Relaxed structures from a DFT study of an ordered monolayer of the carboxylic acid C7HF5O2 (R-COOH → RCOO* + ½ H2, R = pentafluorophenyl) on bare Co(0001)

They can include metastable forms, forms that only their symmetry keeps from distorting, and reference structures, such as a clean host or a free molecule. Many lattices were held, and may come from another functional. Learned potentials proposed many of the starting structures, and made any amorphous part.

A slab (14 C, 40 Co, 10 F and 4 O atoms, net moment 66.4 μB), relaxed in rev-vdW-DF2 with the first 20 atoms held:
68
Lattice="1.2316 10.6666 0 -4.9267 0 0 0 0 30" pbc="T T F"
Co -2.463 1.422 1
Co 0 1.422 1
Co -3.695 3.555 1
Co -1.232 3.555 1
Co -2.463 5.689 1
Co 0 5.689 1
Co -3.695 7.822 1
Co -1.232 7.822 1
Co -2.463 9.955 1
Co 0 9.955 1
Co -3.695 0.711 3.001
Co -1.232 0.711 3.001
Co -2.463 2.844 3.001
Co 0 2.844 3.001
Co -3.695 4.978 3.001
Co -1.232 4.978 3.001
Co -2.463 7.111 3.001
Co 0 7.111 3.001
Co -3.695 9.244 3.001
Co -1.232 9.244 3.001
Co -0.01 1.416 5.034
Co -3.678 3.551 5.029
Co -1.242 3.559 5.039
Co -2.459 5.71 5.036
Co 0.001 5.704 5.033
Co -1.225 7.811 5.049
Co -2.455 9.956 5.014
Co 0.002 9.975 5.031
Co -2.446 1.44 5.069
Co -3.694 7.811 5.055
Co -3.699 0.71 6.933
Co 0.012 2.853 6.928
Co -3.698 4.97 6.925
Co -1.22 4.976 6.94
Co -3.685 9.258 6.927
Co -1.234 9.254 6.938
Co -2.456 7.117 7.041
Co 0.005 7.118 7.049
Co -1.225 0.697 7.056
Co -2.467 2.862 7.076
O -1.298 0.767 9.007
O -2.319 2.787 9.038
O -2.552 7.108 8.99
O 0.116 7.107 9.002
C -1.754 1.796 9.614
C -3.679 7.087 9.583
F -4.692 0.274 11.067
C -1.59 1.844 11.09
F -0.574 5.483 11.118
C -3.667 7.024 11.071
F -1.817 8.536 11.225
F -3.367 3.437 11.377
C -0.617 1.069 11.749
C 0.342 6.231 11.773
C -2.726 7.739 11.826
C -2.38 2.678 11.901
C -0.445 1.119 13.13
C 0.361 6.145 13.161
C -2.702 7.674 13.216
C -2.219 2.736 13.281
F -4.416 0.37 13.722
F -0.527 5.358 13.808
C -1.247 1.956 13.903
C -3.623 6.871 13.889
F -1.783 8.372 13.917
F -3.019 3.529 14.025
F -1.084 2.009 15.232
F -3.599 6.792 15.227

A slab (14 C, 40 Co, 10 F and 4 O atoms, net moment 66.4 μB), relaxed in rev-vdW-DF2 with the first 20 atoms held:
68
Lattice="1.2316 10.6666 0 -4.9267 0 0 0 0 30" pbc="T T F"
Co -2.463 1.422 1
Co 0 1.422 1
Co -3.695 3.555 1
Co -1.232 3.555 1
Co -2.463 5.689 1
Co 0 5.689 1
Co -3.695 7.822 1
Co -1.232 7.822 1
Co -2.463 9.955 1
Co 0 9.955 1
Co -3.695 0.711 3.001
Co -1.232 0.711 3.001
Co -2.463 2.844 3.001
Co 0 2.844 3.001
Co -3.695 4.978 3.001
Co -1.232 4.978 3.001
Co -2.463 7.111 3.001
Co 0 7.111 3.001
Co -3.695 9.244 3.001
Co -1.232 9.244 3.001
Co -2.442 1.445 5.046
Co 0.005 1.423 5.02
Co -1.239 3.551 5.037
Co -2.476 5.691 5.034
Co 0.017 5.684 5.029
Co -3.698 7.839 5.024
Co -1.234 7.833 5.031
Co -2.454 9.952 5.033
Co -3.672 3.57 5.066
Co -0.014 9.958 5.054
Co -3.657 0.73 6.919
Co -0.003 2.85 6.926
Co -1.225 5.001 6.926
Co -2.474 7.116 6.939
Co -0.01 7.119 6.936
Co -1.184 0.696 7
Co -3.697 9.248 6.975
Co -1.262 9.223 7.037
Co -2.449 2.84 7.07
Co -3.707 5.002 7.068
O 0.774 10.454 8.711
O -2.539 2.947 9.03
O -3.615 4.939 9.03
O -1.122 9.279 9.025
C -0.068 9.816 9.476
C -3.024 3.972 9.619
F -4.033 0.571 10.781
C 0.251 9.723 10.915
F -1.001 2.531 11.094
C -2.851 4.067 11.094
F -1.516 8.136 11.328
F 0.275 5.64 11.365
C -3.625 10.458 11.505
C -1.855 3.335 11.764
C -0.507 8.907 11.783
C -3.635 4.922 11.89
C -3.384 10.42 12.875
C -1.648 3.443 13.135
C -0.27 8.86 13.152
C -3.433 5.047 13.261
F -3.61 0.485 13.406
F -0.668 2.728 13.732
C 0.756 9.624 13.706
C -2.436 4.306 13.893
F -1.057 8.109 13.948
F -4.225 5.86 13.991
F 0.983 9.598 15.025
F -2.242 4.42 15.213

A slab (14 C, 40 Co, 10 F and 4 O atoms, net moment 65.8 μB), relaxed in rev-vdW-DF2 with the first 20 atoms held:
68
Lattice="-7.39 -4.2666 0 1.2317 -6.3999 0 0 0 30" pbc="T T F"
Co -6.158 -9.244 1
Co -4.927 -7.111 1
Co -2.463 -7.111 1
Co -6.158 -4.978 1
Co -3.695 -4.978 1
Co -1.232 -4.978 1
Co -4.927 -2.844 1
Co -2.463 -2.844 1
Co 0 -2.844 1
Co -1.232 -0.711 1
Co -6.158 -7.822 3.001
Co -3.695 -7.822 3.001
Co -4.927 -5.689 3.001
Co -2.463 -5.689 3.001
Co 0 -5.689 3.001
Co -6.158 -3.555 3.001
Co -3.695 -3.555 3.001
Co -1.232 -3.555 3.001
Co -2.463 -1.422 3.001
Co 0 -1.422 3.001
Co -6.159 -9.225 5.034
Co -0.019 -7.114 5.031
Co -6.166 -4.969 5.013
Co -3.699 -4.957 5.034
Co -1.238 -4.979 5.012
Co 0.011 -2.846 5.026
Co -3.678 -9.231 5.073
Co -4.926 -7.13 5.061
Co -2.473 -7.124 5.066
Co -2.485 -2.828 5.06
Co -4.936 -9.96 6.941
Co -4.938 -5.665 6.924
Co -2.448 -5.689 6.944
Co 0.008 -5.681 6.938
Co -1.226 -3.567 6.91
Co 0.01 -1.4 6.938
Co -6.194 -7.813 7.046
Co -2.424 -1.41 7.045
Co -3.72 -7.792 7.075
Co -3.688 -3.584 7.071
O -6.188 -7.685 9.001
O -3.927 -7.657 9.044
O -3.344 -3.608 9.012
O -2.243 -1.628 8.973
C -5.069 -7.646 9.614
C -2.756 -2.627 9.582
C -5.106 -7.589 11.101
C -2.647 -2.64 11.065
F -0.595 -1.392 11.053
F -3.092 -6.29 11.223
F 0.285 -4.645 11.212
F -4.694 -3.871 11.325
C -1.599 -1.98 11.733
C -6.127 -8.22 11.833
C -4.111 -6.927 11.837
C -3.618 -3.259 11.869
C -1.524 -1.938 13.122
C -6.157 -8.193 13.224
C -4.131 -6.89 13.229
C -3.562 -3.212 13.259
F -0.494 -1.312 13.729
C -5.158 -7.52 13.928
F -3.141 -6.267 13.905
F 0.242 -4.547 13.896
C -2.508 -2.556 13.892
F -4.551 -3.763 13.997
F -2.447 -2.507 15.23
F -5.179 -7.493 15.268

A slab (14 C, 48 Co, 10 F and 4 O atoms, net moment 79.5 μB), relaxed in rev-vdW-DF2 with the first 24 atoms held:
76
Lattice="2.4633 12.7999 0 -4.9267 0 0 0 0 30" pbc="T T F"
Co -2.463 1.422 1
Co 0 1.422 1
Co -3.695 3.555 1
Co -1.232 3.555 1
Co -2.463 5.689 1
Co 0 5.689 1
Co -1.232 7.822 1
Co 1.232 7.822 1
Co -2.463 9.955 1
Co 0 9.955 1
Co -1.232 12.089 1
Co 1.232 12.089 1
Co -3.695 0.711 3.001
Co -1.232 0.711 3.001
Co -2.463 2.844 3.001
Co 0 2.844 3.001
Co -3.695 4.978 3.001
Co -1.232 4.978 3.001
Co -2.463 7.111 3.001
Co 0 7.111 3.001
Co -1.232 9.244 3.001
Co 1.232 9.244 3.001
Co -2.463 11.378 3.001
Co 0 11.378 3.001
Co -3.691 3.552 5.012
Co -1.234 3.572 5.036
Co -0.016 5.68 5.037
Co -1.246 7.819 5.044
Co 1.242 7.812 5.037
Co -2.467 9.957 5.024
Co -0.004 9.954 5.025
Co -1.232 12.103 5.039
Co 1.227 12.101 5.04
Co -2.462 1.404 5.052
Co -0.003 1.402 5.055
Co -2.447 5.702 5.071
Co -2.469 2.851 6.938
Co 0.005 2.855 6.921
Co -3.711 4.975 6.925
Co -0.002 7.129 6.938
Co -2.465 11.349 6.939
Co -3.692 0.711 7.048
Co -1.229 0.704 7.048
Co -1.229 9.256 6.96
Co 1.22 9.26 6.956
Co -0.003 11.361 6.955
Co -1.23 4.967 7.075
Co -2.478 7.138 7.067
O -1.119 0.731 8.997
O -3.792 0.866 8.996
O -1.447 4.978 9.03
O -2.51 6.976 9.016
C 0.007 0.817 9.585
C -2.04 5.949 9.614
C 0.001 0.87 11.073
F -3.117 2.44 11.136
C -2.215 5.882 11.088
F 0.827 7.377 11.064
F 0.66 12.102 11.222
F -0.386 4.351 11.37
C -3.214 6.623 11.747
C -0.925 0.13 11.825
C -4.021 1.672 11.783
C -1.395 5.079 11.898
C -3.376 6.575 13.129
C -0.959 0.194 13.215
C -4.047 1.749 13.171
C -1.544 5.025 13.279
F 0.57 7.287 13.724
F -3.171 2.542 13.828
C -0.057 1.012 13.893
C -2.54 5.773 13.902
F 0.604 12.267 13.91
F -0.71 4.269 14.023
F -0.091 1.091 15.231
F -2.692 5.72 15.232

A slab (48 Co atoms, net moment 79.5 μB), relaxed in rev-vdW-DF2 with the first 24 atoms held:
48
Lattice="2.4633 12.7999 0 -4.9267 0 0 0 0 30" pbc="T T F"
Co -2.463 1.422 1
Co 0 1.422 1
Co -3.695 3.556 1
Co -1.232 3.556 1
Co -2.463 5.689 1
Co 0 5.689 1
Co -1.232 7.822 1
Co 1.232 7.822 1
Co -2.463 9.955 1
Co 0 9.955 1
Co -1.232 12.089 1
Co 1.232 12.089 1
Co -3.695 0.711 3.001
Co -1.232 0.711 3.001
Co -2.463 2.844 3.001
Co 0 2.844 3.001
Co -3.695 4.978 3.001
Co -1.232 4.978 3.001
Co -2.463 7.111 3.001
Co 0 7.111 3.001
Co -1.232 9.244 3.001
Co 1.232 9.244 3.001
Co -2.463 11.378 3.001
Co 0 11.378 3.001
Co -2.467 1.421 5.045
Co -0.003 1.421 5.045
Co -3.699 3.554 5.046
Co -1.235 3.554 5.046
Co -2.466 5.688 5.045
Co -0.003 5.688 5.045
Co -1.235 7.821 5.045
Co 1.229 7.821 5.044
Co -2.467 9.954 5.045
Co -0.003 9.954 5.045
Co -1.235 12.088 5.045
Co 1.229 12.088 5.045
Co -3.696 0.71 6.984
Co -1.234 0.71 6.984
Co -2.465 2.843 6.984
Co -0.002 2.842 6.985
Co -3.697 4.976 6.984
Co -1.233 4.976 6.984
Co -2.465 7.11 6.984
Co -0.001 7.109 6.983
Co -1.234 9.243 6.983
Co 1.23 9.243 6.983
Co -2.465 11.376 6.983
Co -0.002 11.377 6.984

A slab (14 C, 48 Co, 10 F and 4 O atoms, net moment 79.5 μB), relaxed in rev-vdW-DF2 with the first 24 atoms held:
76
Lattice="0 12.7999 0 -4.9267 0 0 0 0 30" pbc="T T F"
Co -2.463 1.422 1
Co 0 1.422 1
Co -3.695 3.555 1
Co -1.232 3.555 1
Co -2.463 5.689 1
Co 0 5.689 1
Co -3.695 7.822 1
Co -1.232 7.822 1
Co -2.463 9.955 1
Co 0 9.955 1
Co -3.695 12.089 1
Co -1.232 12.089 1
Co -3.695 0.711 3.001
Co -1.232 0.711 3.001
Co -2.463 2.844 3.001
Co 0 2.844 3.001
Co -3.695 4.978 3.001
Co -1.232 4.978 3.001
Co -2.463 7.111 3.001
Co 0 7.111 3.001
Co -3.695 9.244 3.001
Co -1.232 9.244 3.001
Co -2.463 11.378 3.001
Co 0 11.378 3.001
Co -2.46 1.418 5.025
Co -0.004 1.42 5.023
Co -3.692 3.551 5.023
Co -1.233 3.57 5.041
Co -0.014 5.676 5.038
Co -3.682 7.812 5.024
Co -1.245 7.821 5.036
Co -2.464 9.975 5.032
Co -0.004 9.967 5.028
Co -2.448 5.699 5.073
Co -3.697 12.072 5.057
Co -1.233 12.072 5.051
Co -3.697 0.739 6.941
Co -3.7 4.959 6.94
Co -4.915 7.114 6.922
Co -3.702 9.236 6.916
Co -1.225 9.242 6.934
Co -1.231 0.735 6.955
Co -4.922 2.834 6.954
Co -2.468 2.836 6.956
Co -2.466 11.391 7.04
Co -0.003 11.384 7.038
Co -1.226 4.955 7.073
Co -2.471 7.128 7.063
O -1.247 5.103 9.025
O -2.305 7.104 9.016
O -4.834 11.303 8.985
O -2.576 11.379 8.989
C -1.713 6.138 9.611
C -3.706 11.322 9.575
F -4.582 4.742 11.089
C -1.541 6.234 11.083
F -0.604 9.723 11.12
C -3.71 11.28 11.062
F -1.901 0.04 11.208
F -3.373 7.769 11.331
C -0.539 5.512 11.757
C -4.632 10.496 11.77
C -2.795 12.029 11.814
C -2.36 7.057 11.874
C -0.372 5.597 13.136
C -4.633 10.448 13.159
C -2.789 11.999 13.205
C -2.208 7.146 13.252
F -4.314 4.904 13.747
F -0.596 9.67 13.816
C -1.207 6.418 13.891
C -3.709 11.199 13.883
F -1.901 12.738 13.903
F -3.043 7.917 13.981
F -1.05 6.506 15.218
F -3.703 11.151 15.223

A slab (14 C, 48 Co, 10 F and 4 O atoms, net moment 79.5 μB), relaxed in rev-vdW-DF2 with the first 24 atoms held:
76
Lattice="2.4633 12.7999 0 -4.9267 0 0 0 0 30" pbc="T T F"
Co -2.463 1.422 1
Co 0 1.422 1
Co -3.695 3.555 1
Co -1.232 3.555 1
Co -2.463 5.689 1
Co 0 5.689 1
Co -1.232 7.822 1
Co 1.232 7.822 1
Co -2.463 9.955 1
Co 0 9.955 1
Co -1.232 12.089 1
Co 1.232 12.089 1
Co -3.695 0.711 3.001
Co -1.232 0.711 3.001
Co -2.463 2.844 3.001
Co 0 2.844 3.001
Co -3.695 4.978 3.001
Co -1.232 4.978 3.001
Co -2.463 7.111 3.001
Co 0 7.111 3.001
Co -1.232 9.244 3.001
Co 1.232 9.244 3.001
Co -2.463 11.378 3.001
Co 0 11.378 3.001
Co -0.006 1.421 5.035
Co -1.233 3.543 5.043
Co -2.479 5.685 5.034
Co -0.004 5.682 5.031
Co -1.24 7.816 5.024
Co 1.221 7.82 5.03
Co -2.47 9.949 5.017
Co -0.006 9.969 5.042
Co -1.215 12.079 5.033
Co -2.442 1.429 5.056
Co -3.678 3.543 5.056
Co 1.215 12.097 5.064
Co -3.678 0.698 6.927
Co -1.27 5.02 6.94
Co -2.443 11.338 6.922
Co -1.183 0.699 7.04
Co -2.444 2.838 7.043
Co 0.017 2.873 6.974
Co -3.736 5.014 6.993
Co -2.483 7.12 6.969
Co -0.019 7.132 6.96
Co -1.243 9.216 6.952
Co 1.232 9.222 6.958
Co 0.002 11.343 7.076
O 0.347 3.969 8.685
O -1.005 0.474 8.979
O -2.58 2.997 9.041
O 0.208 11.389 9.031
C -3.596 3.615 9.468
C 0.903 12.301 9.595
F -0.63 5.499 10.536
C -3.707 3.99 10.895
F -4.39 0.892 11.037
C 1.088 12.229 11.069
C 0.248 4.899 11.365
F -0.763 10.725 11.381
F -1.873 2.576 11.527
C -0.37 0.163 11.724
C -2.84 3.452 11.865
C 0.247 11.457 11.892
C 0.149 5.238 12.711
C -0.235 0.165 13.108
F -0.791 6.115 13.121
C -2.937 3.774 13.213
C 0.378 11.442 13.278
C -3.911 4.672 13.644
F -4.189 0.9 13.695
C 1.368 12.203 13.895
F -0.477 10.718 14.03
F -2.082 3.227 14.103
F 0.918 4.995 14.939
F 1.49 12.206 15.229

A slab (48 Co atoms, net moment 79.4 μB), relaxed in rev-vdW-DF2 with the first 24 atoms held:
48
Lattice="0 12.7999 0 -4.9267 0 0 0 0 30" pbc="T T F"
Co -2.463 1.422 1
Co 0 1.422 1
Co -3.695 3.555 1
Co -1.232 3.555 1
Co -2.463 5.689 1
Co 0 5.689 1
Co -3.695 7.822 1
Co -1.232 7.822 1
Co -2.463 9.955 1
Co 0 9.955 1
Co -3.695 12.089 1
Co -1.232 12.089 1
Co -3.695 0.711 3.001
Co -1.232 0.711 3.001
Co -2.463 2.844 3.001
Co 0 2.844 3.001
Co -3.695 4.978 3.001
Co -1.232 4.978 3.001
Co -2.463 7.111 3.001
Co 0 7.111 3.001
Co -3.695 9.244 3.001
Co -1.232 9.244 3.001
Co -2.463 11.378 3.001
Co 0 11.378 3.001
Co -2.463 1.418 5.042
Co 0 1.418 5.043
Co -3.695 3.552 5.042
Co -1.232 3.553 5.042
Co -2.463 5.684 5.041
Co 0 5.683 5.042
Co -3.694 7.816 5.042
Co -1.232 7.818 5.041
Co -2.462 9.951 5.041
Co 0 9.951 5.042
Co -3.695 12.083 5.041
Co -1.232 12.084 5.04
Co -3.694 0.705 6.979
Co -1.233 0.706 6.98
Co -2.464 2.84 6.978
Co -0.001 2.842 6.98
Co -3.697 4.973 6.983
Co -1.23 4.973 6.978
Co -4.924 7.107 6.98
Co -2.465 7.108 6.978
Co -3.695 9.237 6.982
Co -1.231 9.239 6.983
Co -2.463 11.373 6.978
Co -0.001 11.373 6.977

A slab (7 C, 28 Co, 5 F and 2 O atoms, net moment 46.1 μB), relaxed in rev-vdW-DF2 with the first 14 atoms held:
42
Lattice="-6.1583 2.1333 0 -4.9267 -4.2666 0 0 0 30" pbc="T T F"
Co -7.39 -2.844 1
Co -4.927 -2.844 1
Co -8.622 -0.711 1
Co -6.158 -0.711 1
Co -3.695 -0.711 1
Co -1.232 -0.711 1
Co -4.927 1.422 1
Co -6.158 -3.555 3.001
Co -9.853 -1.422 3.001
Co -7.39 -1.422 3.001
Co -4.927 -1.422 3.001
Co -2.463 -1.422 3.001
Co -6.158 0.711 3.001
Co -3.695 0.711 3.001
Co -7.396 -2.846 5.016
Co -4.934 -2.822 5.04
Co -8.625 -0.713 5.022
Co -3.712 -0.721 5.045
Co -1.224 -0.718 5.038
Co -4.952 1.419 5.04
Co -6.145 -0.699 5.079
Co -6.179 -3.552 6.944
Co -9.846 -1.425 6.943
Co -7.417 -1.429 6.945
Co -3.68 0.718 6.936
Co -2.469 -1.424 6.953
Co -4.927 -1.442 7.08
Co -6.17 0.734 7.07
O -5.08 -1.366 9.033
O -6.016 0.693 9.015
C -5.534 -0.325 9.621
C -5.496 -0.287 11.106
F -0.96 -0.644 11.245
F -3.873 -2.062 11.253
C -6.268 0.634 11.845
C -4.669 -1.153 11.851
C -4.605 -1.099 13.24
C -6.213 0.695 13.235
F -3.791 -1.937 13.914
F -0.81 -0.544 13.904
C -5.377 -0.171 13.938
F -5.314 -0.11 15.277

A slab (7 C, 28 Co, 5 F and 2 O atoms, net moment 46.2 μB), relaxed in rev-vdW-DF2 with the first 14 atoms held:
42
Lattice="-6.1583 2.1333 0 -4.9267 -4.2666 0 0 0 30" pbc="T T F"
Co -7.39 -2.844 1
Co -4.927 -2.844 1
Co -8.622 -0.711 1
Co -6.158 -0.711 1
Co -3.695 -0.711 1
Co -1.232 -0.711 1
Co -4.927 1.422 1
Co -6.158 -3.555 3.001
Co -9.853 -1.422 3.001
Co -7.39 -1.422 3.001
Co -4.927 -1.422 3.001
Co -2.463 -1.422 3.001
Co -6.158 0.711 3.001
Co -3.695 0.711 3.001
Co -7.395 -2.822 5.036
Co -4.926 -2.841 5.024
Co -3.684 -0.717 5.037
Co -1.243 -0.71 5.042
Co -4.935 1.418 5.028
Co -8.61 -0.705 5.066
Co -6.171 -0.71 5.061
Co -6.142 -3.534 6.94
Co -3.716 0.707 6.947
Co -9.856 -1.41 6.956
Co -4.903 -1.42 6.959
Co -2.458 -1.411 7.042
Co -6.147 0.732 6.986
Co -7.396 -1.471 7.066
O -7.534 0.905 8.751
O -7.273 -1.318 9.075
C -7.199 -0.123 9.48
F -5.106 -1.656 10.706
C -6.646 0.18 10.821
F -1.926 -0.06 11.116
C -5.609 -0.595 11.371
C -7.075 1.297 11.558
C -5.017 -0.266 12.587
C -6.503 1.629 12.782
F -4.005 -1.009 13.078
C -5.466 0.849 13.295
F -5.719 -3.706 13.477
F -4.904 1.168 14.472

A slab (7 C, 28 Co, 5 F and 2 O atoms, net moment 46.1 μB), relaxed in rev-vdW-DF2 with the first 14 atoms held:
42
Lattice="-6.1583 2.1333 0 -4.9267 -4.2666 0 0 0 30" pbc="T T F"
Co -7.39 -2.844 1
Co -4.927 -2.844 1
Co -8.622 -0.711 1
Co -6.158 -0.711 1
Co -3.695 -0.711 1
Co -1.232 -0.711 1
Co -4.927 1.422 1
Co -6.158 -3.555 3.001
Co -9.853 -1.422 3.001
Co -7.39 -1.422 3.001
Co -4.927 -1.422 3.001
Co -2.463 -1.422 3.001
Co -6.158 0.711 3.001
Co -3.695 0.711 3.001
Co -7.397 -2.844 5.019
Co -4.935 -2.821 5.043
Co -8.627 -0.712 5.023
Co -3.712 -0.719 5.046
Co -1.224 -0.717 5.042
Co -4.954 1.419 5.044
Co -6.145 -0.699 5.08
Co -6.176 -3.546 6.949
Co -9.849 -1.429 6.947
Co -7.414 -1.43 6.946
Co -3.68 0.721 6.937
Co -2.47 -1.423 6.951
Co -4.92 -1.436 7.079
Co -6.181 0.729 7.076
O -4.884 -1.27 9.043
O -6.159 0.606 9.042
C -5.48 -0.305 9.62
F -3.006 0.159 10.917
C -5.35 -0.209 11.107
F -7.684 -0.557 11.416
C -4.105 0.024 11.694
C -6.463 -0.309 11.943
C -3.967 0.166 13.072
C -6.346 -0.191 13.326
F -2.76 0.421 13.617
C -5.093 0.054 13.89
F -7.43 -0.317 14.117
F -4.971 0.183 15.222
